## Al5 Co4 Pt1 (P4/m)
rMGGAC results
density of states N(E) averaged over approximately E_F ± 0.2 eV: 0.348 states/eV per atom
spin polarization around the Fermi energy: 33.58 %
largest atomic spin magnetic moment: 0.725 μB

## Bi1 Co1 Sb1 Y6 (P-6), +3% biaxial strain in the (10-10) plane, other dimensions held
optB88-vdW results
remark: doubtful: the average over energy may be far from the value at the Fermi level itself, and can even change the other way
density of states N(E) averaged over approximately E_F ± 0.2 eV: 1.323 states/eV per atom

## Li1 Ni5 P1 (P4/mmm), +4.5% uniaxial strain along [110], other dimensions held
r2SCAN meta-GGA results
density of states N(E) averaged over approximately E_F ± 0.2 eV: 0.837 states/eV per atom
spin polarization around the Fermi energy: -56.64 %
largest atomic spin magnetic moment: 0.551 μB
E_strained − E_unstrained: 17.44 meV/atom
tension-positive uniaxial stress: 10.63 GPa

## AlMo5 (Cmmm), -0.75% biaxial strain in the (010) plane
HSE06 hybrid DFT results
density of states N(E) averaged over approximately E_F ± 0.2 eV: 0.646 states/eV per atom
E_strained − E_unstrained: 1.992 meV/atom
mean in-plane stress σ_∥ (positive = tensile): -2.753 GPa

## Hf1 N4 Sc1 Ti2 (P2/m)
DFT (PBEsol) results
density of states N(E) averaged over approximately E_F ± 0.2 eV: 0.362 states/eV per atom

## CoAgAl (P3m1)
r2SCAN meta-GGA results
density of states N(E) averaged over approximately E_F ± 0.2 eV: 0.514 states/eV per atom
spin polarization around the Fermi energy: -38.47 %
largest atomic spin magnetic moment: 2.088 μB

## As1 Rh3 Zn2 (P-3m1), on the lattice of Rh3Zn2Sb
WC results
density of states N(E) averaged over approximately E_F ± 0.2 eV: 0.383 states/eV per atom

## Ag1 Si1 U1 (P6_3/mmc)
SCAN+rVV10 results
density of states N(E) averaged over approximately E_F ± 0.2 eV: 0.957 states/eV per atom
spin polarization around the Fermi energy: 50.98 %
largest atomic spin magnetic moment: 2.818 μB

## Al1 Cu1 O1 Se1 (P4/nmm), at 2 GPa
DFT-LDA results
density of states N(E) averaged over approximately E_F ± 0.2 eV: 0.245 states/eV per atom

## Al2 Fe1 La1 O6 (P4/mmm)
r2SCAN meta-GGA results
remark: not the ground state
density of states N(E) averaged over approximately E_F ± 0.2 eV: 0.099 states/eV per atom
spin polarization around the Fermi energy: -99.44 %
largest atomic spin magnetic moment: 3.954 μB

## Sc6 Se1 Te1 (Amm2), +3% biaxial strain in the (001) plane
r2SCAN meta-GGA results
remark: doubtful: the average over energy may be far from the value at the Fermi level itself, and can even change the other way
density of states N(E) averaged over approximately E_F ± 0.2 eV: 1.160 states/eV per atom

## D022 vanadium trialuminide, +3.6% shear strain between [100] and [001]
DFT (PBEsol) results
density of states N(E) averaged over approximately E_F ± 0.2 eV: 0.256 states/eV per atom
mean magnitude of the group velocity on the Fermi surface: 1.991 10⁵ m/s
E_strained − E_unstrained: 6.232 meV/atom
shear stress σ_s: 3.832 GPa

## Al4 Co1 Pt2 (P4/mmm)
PBEsol+SOC results
density of states N(E) averaged over approximately E_F ± 0.2 eV: 0.447 states/eV per atom
largest atomic spin magnetic moment: 1.017 μB
largest absolute orbital contribution to an atom's magnetic moment: 0.033 μB

## Fe5 Ge1 (P-3m1), spins ferromagnetic
r2SCAN meta-GGA results
density of states N(E) averaged over approximately E_F ± 0.2 eV: 0.581 states/eV per atom
spin polarization around the Fermi energy: -43.99 %
largest atomic spin magnetic moment: 2.789 μB

## In1 Nb1 S3 (P2_1/m), +0.5% biaxial strain in the (100) plane
r2SCAN-L results
density of states N(E) averaged over approximately E_F ± 0.2 eV: 0.211 states/eV per atom

## Al1 Si1 Zr6 (P-6m2)
mTASK results
density of states N(E) averaged over approximately E_F ± 0.2 eV: 0.520 states/eV per atom

## Ti3Ru (P4/mmm)
MN15-L results
density of states N(E) averaged over approximately E_F ± 0.2 eV: 1.108 states/eV per atom
mean magnitude of the group velocity on the Fermi surface: 2.852 10⁵ m/s

## Nb4 P5 (I4/m), +1% biaxial strain in the (001) plane, other dimensions held
GAM results
density of states N(E) averaged over approximately E_F ± 0.2 eV: 0.480 states/eV per atom

## Mn2FePtPd2 (P4mm), +3% uniaxial strain along [110]
WC results
remark: not the ground state
density of states N(E) averaged over approximately E_F ± 0.2 eV: 0.680 states/eV per atom
spin polarization around the Fermi energy: -59.97 %
largest atomic spin magnetic moment: 3.815 μB

## Au2 Ca1 (P6/mmm)
r2SCAN meta-GGA results
density of states N(E) averaged over approximately E_F ± 0.2 eV: 0.285 states/eV per atom
polycrystalline shear modulus in the Voigt-Reuss-Hill approximation: 16.36 GPa
isotropic Young's modulus in the Voigt–Reuss–Hill (VRH) scheme: 45.42 GPa
C11: 132.3 GPa
C12: 114.5 GPa
C13: 37.28 GPa

## Hf1 Se6 Sn1 Ta1 (Cm), at 1.5 GPa
HSE06+D3(BJ) results
density of states N(E) averaged over approximately E_F ± 0.2 eV: 0.155 states/eV per atom

## N3 Zr4 (C2/m)
HSE06 hybrid DFT results
density of states N(E) averaged over approximately E_F ± 0.2 eV: 0.302 states/eV per atom

## Co1 Pd5 (R32), -3% biaxial strain in the (0001) plane, other dimensions held
DFT-LDA results
density of states N(E) averaged over approximately E_F ± 0.2 eV: 1.304 states/eV per atom
spin polarization around the Fermi energy: -52.47 %
largest atomic spin magnetic moment: 2.044 μB

## NbS2 (P-6m2), at 2 GPa
r2SCAN+D3(BJ) results
density of states N(E) averaged over approximately E_F ± 0.2 eV: 0.847 states/eV per atom
mean magnitude of the group velocity on the Fermi surface: 2.518 10⁵ m/s